DFT results

[r2SCAN+rVV10] stibnite Sb2S3 (Pnma), Mn on Sb's site, on the 4c site with 5 S neighbours at a mean 2.70 Å (remark: this charge state isn't settled): distance from the Mn atom to its nearest neighbour, S (charge -3) = 2.45 Å, displacement of the Mn atom from the lattice site (charge -3) = 0.18 Å